DFT results

We ran DFT (r2SCAN) on substitutional Ag on the Zn site (AgZn) in ZnO (remark: this charge state isn't settled) and found that its Bader charge of the Ag atom (defect charge +1) is 0.88 e.
When an interstitial Ag atom (Agᵢ) in quartz (SiO₂) (#154) is calculated with DFT (r2SCAN), the Bader charge of the Ag atom (defect charge +2) is 1.07 e, the Bader charge of the Ag atom (defect charge +1) is 0.70 e and the Bader charge of the Ag atom (defect charge -1) is -0.15 e.
When substitutional Ag on the Si site (AgSi) in GeSi₃ (#115) (ordered alloy, Wyckoff position 2g with 2 Si and 2 Ge neighbors at an average distance of 2.38 Å) is calculated with DFT (r2SCAN) (remark: may be far off, from a poor partition), the Bader charge of the Ag atom (defect charge 0) is -0.37 e and the Bader charge of the Ag atom (defect charge -1) is -0.39 e.
We ran DFT (r2SCAN) on an interstitial Ag atom (Agᵢ) in Ge and found that its Bader charge of the Ag atom (defect charge +1) is 0.12 e.
When substitutional Ag on the Hf site (AgHf) in m-HfO₂ is calculated with DFT (r2SCAN), the Bader charge of the Ag atom (defect charge +1) is 1.52 e, the Bader charge of the Ag atom (defect charge 0) is 1.39 e, the Bader charge of the Ag atom (defect charge -1) is 1.24 e, the Bader charge of the Ag atom (defect charge -2) is 1.04 e and the Bader charge of the Ag atom (defect charge -3) is 0.69 e.
When substitutional Ag on the Si site (AgSi) in 4H-SiC (2b site, CN = 4 (C), d_avg = 1.89 Å) is calculated with DFT (r2SCAN) (remark: this charge state isn't settled), the Bader charge of the Ag atom (defect charge +2) is 0.52 e and the Bader charge of the Ag atom (defect charge +1) is 0.48 e.
When substitutional Ag on the W site (AgW) in 2H-WSe₂ (#194) is calculated with r2SCAN+rVV10, the Bader charge of the Ag atom (defect charge +1) is 0.32 e, the Bader charge of the Ag atom (defect charge 0) is 0.31 e, the Bader charge of the Ag atom (defect charge -1) is 0.29 e and the Bader charge of the Ag atom (defect charge -2) is 0.29 e.
We ran DFT (r2SCAN) on substitutional Ag on the La site (AgLa) in A-type La₂O₃ and found that its Bader charge of the Ag atom (defect charge +2) is 1.13 e, its Bader charge of the Ag atom (defect charge 0) is 1.11 e, its Bader charge of the Ag atom (defect charge -2) is 0.55 e and its Bader charge of the Ag atom (defect charge -4) is -0.38 e.